DFT results

- O-covered Mo(110) (0.50 ML, threefold sites, 2×1), surface Mo atom (bonded to O, H and 10 Mo; 1.2 Å below the adsorbate-free surface's top heavy atom) beside reacted Ta(NMe2)5 (split into C8H24N4Ta (on Mo and O) and C2H6N (on Mo)), coverage 0.89 per nm²: r2SCAN ΔSCF on r2SCAN+rVV10 geometries (remark: its lab check passed, but had no case like this; other products may be lower) Mo 3d5/2 core-level binding energy relative to E$_{F}$ (calibrated against one experimental peak) 227.90 eV, binding energy offset of the molybdenum 3d5/2 photoemission peak from the substrate's own peak 0.00 eV, Mo 3d5/2 initial-state shift vs. the substrate line 0.13 eV, core-hole screening contribution to the Mo 3d5/2 BE shift relative to the substrate signal -0.13 eV